crystal, symmetry, case, functional, work function [eV]
Hg3AsF6, P-31m, (10-11) surface, r²SCAN+rVV10, 5.6
(1 1 0) ordered TiIn0.2Al0.8 surface, #123, -, r2SCAN, 4.1
(1 0 5) ordered Sc2Mg0.5Zn2.5 surface, #123, -, r2SCAN, 3.9
(1 0 3) InTe2Y3 surface, #71, -, r²SCAN+rVV10, 3.5
(2 1 0) AlTa4Te8 surface, #216, -, r2SCAN, 4.5
FeZn7, Fm-3m, (110) surface, r2SCAN, 4.3
(1 0 3) Al4FeMn3 surface, #123, -, r2SCAN, 4.5
(1 0 2) chalcopyrite GeSb2Zn surface, -, -, PBEsol, 4.5
(1 1 0) GeSi2Ti5 surface, #63, -, r2SCAN, 4.6
(1 0 0) CuAl2-type NiTa2 surface, -, without spin polarization, r2SCAN, 3.7
(0 0 1) InPt2 surface, #141, -, r2SCAN, 4.5
(1 1 2) W7Zr surface, #123, -, r2SCAN, 4.7
(1 0 3) Au2InMg7 surface, #139, -, r²SCAN+rVV10, 3.5
(0 6 1) Be3Co2 surface, #63, -, r2SCAN, 4.8
ScNiP, Pnma, "(100) surface, no spin", r2SCAN, 2.6
(3 1 2) TiW7 surface, #123, -, r2SCAN, 4.2